First-principles data

With r²SCAN, we obtain for a freestanding (110) thin film (t = 2.95 nm) of WSi₂ in I4/mmm (thickness of 13 atomic planes) a relaxed d_1,2 (top layer = 1) of 2.248 angstrom, a relaxed d_2,3 (top layer = 1) of 2.277 angstrom and a relaxed d_3,4 (top layer = 1) of 2.271 angstrom. Calculations on indium diffusing through bulk iridium with RPBE (remark: the same calculation in r2SCAN missed its lab check) yield a Qd, including any defect formation of 3.67 eV. With GGA-PBEsol, we obtain for Al₀.₇₅Sc₀.₂₅N in the wurtzite structure with 2.08% of its cations and 2.08% of its nitrogen atoms removed to form compensating vacancies (unstressed, one Al₃₅Sc₁₂N₄₇ SQS, uniform polarity inversion across the flat-layer hexagonal state) (remark: not checked against measurements) an energy barrier for polarization reversal of 62.0 meV per formula unit and a relative energy of the reversed state (initial state = 0, dopants not redistributed) of 2.1 meV per formula unit. Calculations on the solute Co on the (100) surface of Cu in Fm-3m (unreconstructed, with the step along [011], on the vicinal (9 -1 1) surface with terraces 11.4 Å wide, one Co per 7.6 Å of step, with Co attached to the step as an adatom) with GGA-PBEsol yield a μ(Co) of 1.8 μ_B. Calculations on N on O's site near the interface of amorphous Al2O3 on amorphous InGaZnO4 (0.4 Å into the amorphous Al2O3 from interface 2, at a site bonded to 2 Al + 2 In) with HSE (remark: one site in one model; a metastable level; includes a wider rearrangement of the stack; this method missed its lab check) yield a thermodynamic charge-state transition energy (+1/0) measured from the valence band top of amorphous Al₂O₃ of 1.95 eV and an E_CBM(a-Al₂O₃) − ε(+1/0) of 3.49 eV. Calculations on [WO(OH)₃(H₂O)₂](aq) + C₃H₄O₄ ⇌ [WO(C₃H₂O₄)(OH)(H₂O)₂](aq) + 2 H₂O (ligand, in any protonation state: malonate) with LC-ωPBE-D3(BJ)/SMD//B3LYP-D4 with no outer waters (remark: not checked against measurements, and ωB97M-V/SMD's mean absolute error on binding constants is 9.3 log units) yield a log K value for the reaction at 25 °C of 7.3. With r2SCAN+rVV10, we obtain for a surface Ge atom (bonded to H and 3 Ge; 0.7 Å below the adsorbate-free surface's top heavy atom) beside intact adsorbed SiHMe3 on bare Ge(100), with buckled dimers (p(2×2)) (coverage 0.78 per nm²) a bond distance R(Ge–H) of 1.81 angstrom, a shortest Ge–Ge bond length of 2.46 angstrom and a max. Ge-Ge bond distance of 2.57 angstrom. With rev-vdW-DF2, we obtain for an ordered monolayer of the thiol C6H6S (R-SH → RS* + H*, R = phenyl, H* on a surface anion) on clean β-Ga₂O₃(010) (grafting density 2.91 molecules/nm², 2 per simulation cell) (remark: not checked against measurements; the uncoated surface has a lower, rebuilt form) an average reaction energy per adsorbate (uncoated surface and gas as reference, negative = favourable) of -2.47 eV and a ΔE_rxn per unit area (vs uncoated surface + gas, negative if exothermic) of -7.2 eV/nm². Calculations on Ti_Hf–F_O in HfO₂ in Pca2₁ (charge 0, spin 1/2, on the O site with 3 Hf at a mean 2.10 Å, about C1 symmetry, nucleus: Hf with 7 O at 2.04 to 2.24 Å, 3.9 Å from the atom with the most spin) with HSE (remark: hardly checked against measurements for such a metal; the electron may be partly the host's own; the isotropic part lacks core polarization) yield an isotropic hyperfine coupling constant of ¹⁷⁷Hf of 3.48 MHz and a ¹⁷⁷Hf anisotropic hyperfine parameter b (A∥ = a + 2b) of 0.28 MHz. Calculations on an O vacancy with one H 3.7 Å away (charge 0; as H on metal; the missing O was bonded to 3 Ga; the metals nearest to the vacant site are Ga at 1.7 Å, In at 2.2 Å, In at 2.3 Å, In at 3.0 Å and Ga at 3.4 Å) in amorphous In-Ga-O with In:Ga = 1:2 with HSE06 on r2SCAN geometries (remark: not checked against measurements; a learned potential made the glass; this form is never the stable one in HSE06) yield an rms EPR linewidth ΔB_rms (whole pattern, In, Ga and H hyperfine structure) of 91.7 mT, a square root of the second central moment of the full EPR spectrum due to In, Ga and H hyperfine interactions without the nucleus contributing most of 46.0 mT and a spin delocalization (participation ratio, fraction of the ~180-atom cell) of 0.037. Calculations on a Pt atom (bonded to 4 C, and to N of the surface) of intact adsorbed Pt(MeCp)Me3 on bare GaN(10-10) (coverage 1.01 per nm²) with PBEsol ΔSCF on r2SCAN+rVV10 geometries (remark: not checked against measurements; partly dissociated, with a bond stretched by over 18%; at best metastable, as a reacted form is lower; less sure for a transition metal in a compound) yield a core-level Pt 4f7/2 binding-energy shift (relative to Pt bonded to 8 C in gaseous Pt(MeCp)Me3) of -0.41 eV. Calculations on gaseous Co(CO)(NO)(thf) (name: carbonyl(nitrosyl)(tetrahydrofuran)cobalt) with binary-encounter-Bethe (BEB) theory on Hartree-Fock orbitals with an ωB97M-V threshold (remark: not checked against measurements; its ionization threshold is unsure; Hartree-Fock's electronic state differs from DFT's, so it's rougher; spin-contaminated) yield a total electron impact ionisation cross-section at 50 eV of 16.3 Å², a total electron impact ionisation cross-section at 70 eV of 18.3 Å², a total electron impact ionisation cross-section at 100 eV of 18.7 Å², a total electron impact ionisation cross-section at 200 eV of 16.2 Å², a total electron impact ionisation cross-section at 500 eV of 10.2 Å² and a total electron impact ionisation cross-section at 1000 eV of 6.40 Å².